First-principles data

1. crystalline germanium (Fd-3m) with 3.4×10²⁰ cm⁻³ of antimony impurities occupying 0.781% of the lattice sites, periodic charge-neutral doping, pristine r2SCAN lattice constants: DFT-r2SCAN (remark: not checked against measurements; rough, as the carriers share unlike valleys) calculated change in the band gap from the dopants' lattice strain alone -0.023 eV
2. CuAl in C2/m, no. 12, interstitial copper (Cu_i), cell_angle_beta 125: DFT-r2SCAN relaxation volume (240-site supercell) 8.4 Å³, distance from the defect atom to the nearest Al atom 2.36 Å, Bader charge of the Cu defect atom -1.69 e